Task: estimate the HSE result for BiNiPtO6 (P42nm).
Answer: calculated electronic band gap 0.9 eV

Task: estimate the r²SCAN result for NiPtAu2Sn6 (P21/c).
Answer: calculated electronic band gap 0.0 eV

Q: What does HSE give for O3-lithium titanium disulfide?
A: The calculated electronic band gap is 1.5 eV.

Task: estimate the HSE result for Rb2EuNb2O7 (I4/mmm).
Answer: calculated electronic band gap 0.1 eV

Task: estimate the HSE result for Tl2NiBr6 (Fm-3m).
Answer: calculated electronic band gap 0.0 eV

Q: What does r²SCAN give for Ta4C3 (C2/m)?
A: The calculated electronic band gap is 0.0 eV.

Task: estimate the HSE result for TlBa2PaO6 (C2/m).
Answer: calculated electronic band gap 3.9 eV

Q: What does HSE give for FeSbF4 (C2/m)?
A: The calculated electronic band gap is 0.2 eV.

Q: What does HSE give for Sr3Cu2O5 (Immm)?
A: The calculated electronic band gap is 2.9 eV.

Task: estimate the HSE result for C17H16O3 (P21).
Answer: calculated electronic band gap 3.1 eV

Task: estimate the HSE result for C15H21BrO (P21).
Answer: calculated electronic band gap 5.5 eV

Task: estimate the r²SCAN result for Yb7Au3 (P63mc).
Answer: calculated electronic band gap 0.0 eV